| compound | symmetry | system | method | remark | result |
|---|---|---|---|---|---|
| Na3Sc3Ag6AsP5 | P3 | - | PET-MAD-S 1.6 (machine-learned potential) | - | transverse sound velocity v_t of the polycrystalline aggregate 2.570 km s⁻¹; Debye characteristic temperature from elastic data 322.1 K |
| PdNi | P-6m2 | - | PET-OMat-S (machine-learned potential) | - | volume 13.3 Å³/atom |
| Ba2PbTi3O9 | P3m1 | - | LAK | - | calculated band gap E_g 3.11 eV |
| SnBiSbTe4 | R3m | isolated sheet, thickness of 2 layers | r2SCAN+rVV10 | doubtful | ionization energy 4.96 eV |
| GeSi5 (100) surface | Imm2 | H-capped slab of thickness 7.7 Å | DFT-PBE | - | EA 3.53 eV |
| ZrN | P6_3/mmc | neutral Zr vacancy (V_Zr), Zr-rich limit, 36-atom supercell | DFT (LDA) | doubtful: it includes the strain energy of another functional's geometry | defect formation enthalpy ΔH_f 5.20 eV |
| Si5C2Ge3 | I-4m2 | - | optB88-vdW | doubtful: it includes the strain energy of another functional's geometry | ΔE_f 0.29 eV/atom |
| Ga3Al5As4Sb4 | P3m1 | Be substituting for Al (site 4 of 5), 6.67% Be | DFT-PBEsol | - | cell length a 4.143 Å; c-axis length 27.57 Å; average of the 4 shortest interatomic distances from the doping site 2.341 Å; relative variation of the volume per atom -1.368 % |
| beta-RuP4 (001) surface | P-1 | 11.7 Å thick film | PET-MAD-S 1.6 (machine-learned potential) | - | γ_surf 1.48 J/m² |
| Ga2SeS | P3m1 | sheet, 3 layers | PBE+D3(BJ) | doubtful | EA 4.53 eV |
| Bi2Sb2SeSTe4 | Cm | isolated sheet, thickness of 2 layers | PBE+D3(BJ) | - | cleavage energy 0.48 J/m² |
| IrCuAl4 | R-3m | - | DFT-r2SCAN | - | density of states N(E) averaged over approximately E_F ± 0.2 eV 0.328 states/eV per atom |
| Ta2Si | Fm-3m | - | DFT-PBE | - | density of states N(E) averaged over approximately E_F ± 0.4 eV 0.673 states/eV per atom |
| Sc3In2N5 | C2/m | Ti substitutional on Sc (Ti_Sc) (site 1 of 2), site fraction 1/9 | DFT-PBEsol | - | substitutional energy 1.39 eV |
| CdHgTe2 | P3m1 | Zn substitutional on Hg (Zn_Hg), site fraction 1/9 | DFT-r2SCAN | - | substitutional energy -0.69 eV |
| PbSiGe2 | P-4m2 | - | MS2 | - | volume 25.8 Å³/atom |
| Sc3InGa2Al2O12 | R3 | - | MACE-MPA-0+D3(BJ) (machine-learned potential) | - | volume 10.4 Å³/atom |
| Y2NP | R-3m | Ba substitutional on Y (Ba_Y), site fraction 1/14 | PET-OMAD-S (machine-learned potential) | - | substitutional energy 3.31 eV |
| CdZnGeS4 | Imma | - | DFT-PBE | - | calculated band gap E_g 0.00 eV |
| InGaAlAs3 | P3m1 | Sn substitutional on In (Sn_In), site fraction 1/4 | SCAN | - | calculated largest gap near E_F 0.369 eV; calculated HOMO-LUMO gap 0.000 eV |
| BiSbS2I2 | Pmc2_1 | isolated sheet, thickness of 2 layers | HSE06@PBE | - | EA 4.38 eV |
| MoWSe4 | P-3m1 | Sb substituting for Mo, 25% Sb | DFT-PBE | doubtful | M_tot per cell 0.000 Bohr magnetons; highest spin moment of any atom 0.000 Bohr magnetons |
| TiMoS3Te | P3m1 | - | vdW-DF2 | doubtful | spin polarisation of the electronic states near the Fermi level 7.33 % |
| Nb | - | (001) film, about 10 Å thick, with Ta for the outermost Nb | DFT-PBEsol | - | calculated band gap E_g 0.00 eV |